Relaxed structures from a DFT study of one Kr atom in amorphous GeSe2

They can include metastable forms, forms that only their symmetry keeps from distorting, and reference structures, such as a clean host or a free molecule. Many lattices were held, and may come from another functional. Learned potentials proposed many of the starting structures, and made any amorphous part.

A cell of the film with one added Kr (34 Ge, 1 Kr and 68 Se atoms), relaxed in r2SCAN+rVV10:
103
Lattice="14.7423 -0.069 0.022 -0.0664 14.4732 -0.4924 0.0221 -0.4959 14.7514" pbc="T T T"
Se 14.584 9.945 -0.237
Se 4.872 13.508 -0.074
Se 5.584 2.835 0.185
Se 2.655 5.557 0.299
Se 6.351 6.257 0.605
Se 3.685 9.753 0.711
Se 10.707 1.789 0.755
Ge 6.872 12.629 0.811
Se 2.291 1.699 1.071
Se 10.21 5.841 1.176
Ge 1.484 10.363 1.436
Ge 4.577 1.122 1.511
Ge 4.342 6.112 1.872
Ge 10.396 3.691 2.161
Ge 8.041 5.674 2.184
Se 6.326 10.8 2.242
Se 1.941 12.566 2.309
Se 8.311 13.844 2.259
Ge 3.498 8.302 2.585
Se 13.052 11.524 2.699
Se 1.135 8.488 2.877
Se 8.195 3.494 3.091
Se 9.898 10.357 3.258
Se 13.93 0.809 3.366
Ge 14.642 13.106 3.399
Se 12.325 3.779 3.548
Ge 8.051 11.802 3.482
Se 7.961 7.434 3.726
Se 5.162 1.234 3.751
Se 4.709 4.756 3.761
Se 11.825 7.68 4.38
Ge 11.413 11.757 4.383
Ge 2.939 0.528 4.562
Se 4.755 8.821 4.551
Se 10.703 14.03 4.681
Ge 11.883 5.454 5.172
Ge 4.833 6.563 5.32
Ge 14.61 1.209 5.64
Se 1.835 2.537 5.699
Se 0.098 13.454 5.723
Se 7.437 11.952 5.752
Ge 8.457 6.664 5.895
Kr 1.727 10.43 5.94
Se 3.839 13.755 5.954
Ge 8.874 13.761 6.219
Se 13.945 5.54 6.337
Se 7.617 1.276 6.375
Se 9.95 4.87 6.42
Ge 11.239 8.731 6.453
Se 12.086 10.95 6.519
Se 2.892 6.11 6.567
Se 8.929 8.758 6.87
Se 6.45 5.981 6.958
Se 12.888 1.872 7.147
Ge 5.551 0.549 7.505
Ge 13.74 3.898 7.999
Se 9.877 13.458 8.376
Se 4.509 2.544 8.472
Ge 3.267 7.367 8.533
Se 12.342 8.115 8.48
Se 4.978 9.038 8.558
Se 1.057 8.158 8.651
Se 6.11 13.486 8.665
Se 1.245 3.744 8.762
Se 2.576 11.958 9.19
Se 8.364 2.447 9.33
Se 8.97 6.183 9.71
Ge 11.341 6.335 9.7
Se 12.217 4.153 9.788
Ge 8.145 0.139 9.877
Se 3.848 5.93 10.339
Ge 3.997 10.39 10.26
Se 8.884 9.934 10.589
Ge 1.692 5.046 10.746
Se 0.213 0.002 10.761
Ge 4.4 2.286 10.831
Ge 0.931 8.565 10.965
Se 14.053 10.241 11.034
Ge 2.169 13.46 10.99
Ge 9.392 7.786 11.437
Se 5.585 11.733 11.405
Ge 7.989 2.605 11.646
Se 11.66 0.969 11.783
Se 5.919 3.763 11.929
Se 11.648 7.258 11.889
Se 4.235 0.246 12.049
Se 2.333 2.98 12.028
Se 0.25 6.489 11.995
Se 2.973 9.143 11.999
Se 8.027 0.303 12.256
Ge 7.235 10.307 12.255
Ge 13.701 0.302 12.786
Se 9.379 3.999 12.939
Se 6.266 8.266 12.937
Ge 14.694 11.306 13.046
Se 2.012 12.536 13.156
Ge 11.115 2.508 13.502
Se 8.381 7.43 13.526
Se 13.042 12.889 13.647
Se 13.078 3.848 13.696
Se 8.446 11.533 13.858
Se 14.36 2.015 14.387
Ge 3.345 2.871 14.466

A cell of the film with one added Kr (34 Ge, 1 Kr and 68 Se atoms), relaxed in r2SCAN+rVV10:
103
Lattice="14.7423 -0.069 0.022 -0.0664 14.4732 -0.4924 0.0221 -0.4959 14.7514" pbc="T T T"
Se 14.6 9.963 -0.245
Se 4.894 13.594 -0.03
Se 2.834 5.724 0.097
Se 5.665 2.917 0.158
Se 6.382 6.376 0.657
Se 3.678 9.791 0.698
Se 10.592 1.757 0.773
Ge 6.896 12.683 0.829
Se 2.361 1.842 1.05
Se 10.207 5.787 1.27
Ge 1.495 10.453 1.414
Ge 4.638 1.239 1.516
Ge 4.34 6.234 1.868
Ge 10.262 3.617 2.228
Ge 8.017 5.709 2.245
Se 6.354 10.826 2.228
Se 1.94 12.675 2.194
Se 8.346 13.859 2.3
Ge 3.481 8.413 2.629
Se 13.066 11.531 2.679
Kr 0.655 4.947 2.971
Se 1.155 8.754 3.047
Se 8.044 3.507 3.11
Se 9.924 10.337 3.257
Ge 14.674 13.088 3.394
Se 13.978 0.815 3.488
Ge 8.085 11.796 3.488
Se 12.073 3.536 3.749
Se 4.648 4.841 3.743
Se 5.195 1.348 3.764
Se 7.929 7.458 3.792
Se 11.781 7.559 4.412
Ge 11.448 11.718 4.395
Ge 2.994 0.54 4.547
Se 4.726 8.914 4.606
Se 10.755 13.991 4.723
Ge 11.763 5.344 5.255
Ge 4.78 6.635 5.323
Se 0.233 13.293 5.717
Ge 14.707 1.093 5.77
Se 1.893 2.47 5.807
Se 7.474 11.93 5.761
Se 3.925 13.713 5.888
Ge 8.394 6.691 5.968
Ge 8.908 13.739 6.242
Se 7.662 1.259 6.386
Se 13.841 5.4 6.395
Se 9.821 4.866 6.531
Se 2.819 6.202 6.539
Ge 11.241 8.669 6.472
Se 12.141 10.869 6.509
Se 8.936 8.776 6.92
Se 6.361 6.027 6.988
Se 12.998 1.673 7.332
Ge 5.583 0.527 7.49
Ge 13.698 3.795 8.092
Se 4.471 2.498 8.444
Se 9.889 13.458 8.41
Ge 3.253 7.456 8.495
Se 12.352 8.052 8.493
Se 1.087 8.359 8.58
Se 5.01 9.085 8.568
Se 6.121 13.489 8.679
Se 1.241 3.79 8.782
Se 2.591 12.014 9.186
Se 8.363 2.455 9.32
Ge 11.322 6.308 9.736
Se 12.133 4.091 9.836
Se 8.946 6.213 9.767
Ge 8.149 0.152 9.888
Se 3.842 6.006 10.29
Ge 4.012 10.44 10.259
Se 8.919 9.978 10.611
Ge 1.705 5.106 10.733
Se 0.21 0.053 10.806
Ge 4.412 2.309 10.81
Ge 0.923 8.652 10.91
Se 14.031 10.311 11.038
Ge 2.175 13.502 10.999
Se 5.588 11.772 11.436
Ge 9.412 7.829 11.471
Ge 7.992 2.64 11.638
Se 11.656 0.975 11.845
Se 5.924 3.815 11.88
Se 0.216 6.557 11.9
Se 11.663 7.267 11.907
Se 2.355 3.04 12.019
Se 2.957 9.189 11.98
Se 4.236 0.295 12.066
Se 8.021 0.343 12.264
Ge 7.261 10.359 12.267
Ge 13.708 0.331 12.846
Se 9.379 4.027 12.948
Se 6.304 8.321 12.968
Ge -0.036 11.41 13.037
Se 2.027 12.576 13.166
Ge 11.082 2.513 13.557
Se 8.422 7.507 13.573
Se 13.067 12.913 13.706
Se 13.039 3.858 13.791
Se 8.462 11.609 13.861
Ge 3.433 2.979 14.415
Se 14.34 2.032 14.467

A cell of the film with one added Kr (34 Ge, 1 Kr and 68 Se atoms), relaxed in r2SCAN+rVV10:
103
Lattice="14.7423 -0.069 0.022 -0.0664 14.4732 -0.4924 0.0221 -0.4959 14.7514" pbc="T T T"
Se 14.568 9.903 -0.241
Se 4.87 13.472 -0.083
Se 5.605 2.805 0.183
Se 2.664 5.53 0.29
Se 6.349 6.231 0.594
Se 10.658 1.759 0.741
Se 3.669 9.718 0.697
Ge 6.878 12.589 0.78
Se 2.305 1.675 1.068
Se 10.2 5.808 1.161
Ge 1.468 10.318 1.43
Ge 4.59 1.089 1.502
Ge 4.346 6.087 1.868
Ge 10.374 3.66 2.153
Ge 8.035 5.658 2.177
Se 6.345 10.739 2.189
Se 8.302 13.804 2.24
Se 1.933 12.522 2.294
Ge 3.495 8.272 2.576
Se 13.048 11.503 2.684
Se 1.13 8.441 2.871
Se 8.178 3.483 3.095
Se 9.903 10.32 3.24
Se 13.929 0.781 3.357
Ge 8.047 11.754 3.45
Ge 14.641 13.079 3.388
Se 12.304 3.744 3.54
Se 5.165 1.198 3.745
Se 7.953 7.419 3.717
Se 4.709 4.735 3.76
Se 11.819 7.651 4.365
Ge 11.409 11.728 4.369
Ge 2.935 0.502 4.542
Se 4.75 8.802 4.54
Se 10.679 13.994 4.678
Ge 11.871 5.426 5.161
Ge 4.823 6.547 5.316
Ge 14.611 1.18 5.631
Se 1.835 2.51 5.681
Se 7.399 11.9 5.71
Se 0.098 13.425 5.712
Ge 8.448 6.652 5.888
Kr 1.72 10.405 5.934
Se 3.816 13.716 5.932
Ge 8.837 13.703 6.2
Se 13.934 5.511 6.324
Se 7.591 1.225 6.364
Se 9.936 4.853 6.413
Ge 11.239 8.706 6.439
Se 12.091 10.922 6.502
Se 2.878 6.096 6.556
Se 8.928 8.744 6.858
Se 6.442 5.971 6.955
Se 12.89 1.837 7.142
Ge 5.522 0.507 7.493
Ge 13.73 3.869 7.988
Se 9.816 13.37 8.36
Se 4.478 2.498 8.462
Ge 3.253 7.341 8.529
Se 12.334 8.091 8.469
Se 1.044 8.134 8.648
Se 4.968 9.008 8.558
Se 6.068 13.443 8.654
Se 1.233 3.726 8.758
Se 2.566 11.929 9.197
Se 8.349 2.39 9.309
Se 8.961 6.157 9.697
Ge 11.332 6.308 9.683
Se 12.195 4.122 9.765
Ge 8.108 0.086 9.861
Se 3.837 5.898 10.329
Ge 3.986 10.356 10.261
Se 8.881 9.904 10.563
Ge 1.682 5.015 10.747
Se 0.227 -0.013 10.783
Ge 4.386 2.251 10.824
Ge 0.919 8.536 10.962
Se 14.046 10.218 11.035
Ge 2.173 13.425 11.004
Ge 9.388 7.759 11.422
Se 5.576 11.702 11.399
Ge 7.978 2.56 11.626
Se 11.656 0.92 11.785
Se 5.914 3.727 11.91
Se 11.644 7.23 11.873
Se 2.329 2.953 12.032
Se 0.236 6.459 11.99
Se 2.964 9.103 11.996
Se 4.232 0.22 12.058
Se 8.01 0.26 12.241
Ge 7.239 10.282 12.234
Ge 13.698 0.271 12.801
Se 9.371 3.963 12.908
Se 6.27 8.247 12.93
Ge 14.689 11.272 13.053
Se 2.015 12.488 13.165
Ge 11.1 2.47 13.49
Se 8.384 7.41 13.515
Se 13.062 3.812 13.691
Se 13.046 12.859 13.666
Se 8.455 11.516 13.824
Se 14.342 1.986 14.405
Ge 3.364 2.845 14.466
